At the RPBE + transition-state theory with r2SCAN vibrations level, Al₃Zr in I4/mmm, No. 139 (0.2 at.% excess Zr, D023 structure) (remark: the same calculation in r2SCAN missed its lab check on diffusion in compounds; may not be converged with the cell's size; a lower path may exist) shows an activation energy for net-transport (non-tracer) diffusion of Zr along the c axis at 300 °C of 3.09 eV, a log₁₀ of the c-axis Zr diffusivity for net mass transport (not the tracer diffusivity) in cm²/s at 100 °C of -44.8, a log₁₀ of the c-axis Zr diffusivity for net mass transport (not the tracer diffusivity) in cm²/s at 300 °C of -30.2 and a log₁₀ of the c-axis Zr diffusivity for net mass transport (not the tracer diffusivity) in cm²/s at 400 °C of -26.2. At the PBEsol + transition-state theory with r2SCAN vibrations level, ZrSi₂ in Cmcm, No. 63 (stoichiometric crystal) (remark: the same calculation in r2SCAN missed its lab check on diffusion in compounds; a lower path may exist) shows an activation energy for net-transport (not tracer) diffusion of Zr along the b axis at 300 °C of 6.71 eV, a log10 D_Zr (cm²/s) at 100 °C, ∥ b, net transport, not tracer of -89.1, a log10 D_Zr (cm²/s) at 300 °C, ∥ b, net transport, not tracer of -57.5 and a log10 D_Zr (cm²/s) at 400 °C, ∥ b, net transport, not tracer of -48.7.